The O_N–O_N center in AlN (charge state 0, C1 symmetry) was studied in r2SCAN, where its mean distance from O to 3 Al neighbours (for the defect's O with the shorter distance to its nearest Al) equals 1.810 Å, its mean distance from O to 3 Al neighbours (for the defect's O with the longer distance to its nearest Al) equals 1.854 Å and its net spin moment equals 0 μB.